r2SCAN+rVV10 run on Sr3Ge2N2 [P21/m, no. 11] finished: density ρ = 4.69 g/cc, energy relative to competing phases = -7 meV/atom, energy of cohesion = 4.22 eV/atom, Fermi-level density of states = 0.15 per eV per atom